Q: What does r²SCAN+rVV10 give for Si(111) covered by CaF$_2$ (remark: an idealized interface; not checked against measurements)?
A: The reciprocal of the relaxed-ion interface capacitance per unit area is 9.0 m²/F and the interface contribution to EOT (relaxed ions) is 3.1 Å.

Q: What does r²SCAN+rVV10 give for P21/c ZrO2(11-1) on Im-3m Ta(100) (remark: an idealized interface; this method failed its lab check)?
A: The reciprocal of the relaxed-ion interface capacitance per unit area is -0.5 m²/F and the interface contribution to EOT (relaxed ions) is -0.2 Å.